With PBE, we obtain for ZrTa3Nb4N8 in P3m1, no. 156 ((0001)-plane biaxial strain: +1%) a DOS within ~0.4 eV of E_F of 0.250 states/eV per atom, an E_strain of 4.480 meV/atom and a mean biaxial stress (tension positive) of 6.756 GPa.